Compound, Symmetry, Functional, Remark, ΔE_mix vs. Pmm2 CaPbTi2O6 and Pmm2 CaPbHf2O6 [meV per atom]
CaPbHfTiO6, Pm, PBEsol, doubtful: the cell and its end members may not have kept one structure, 7.324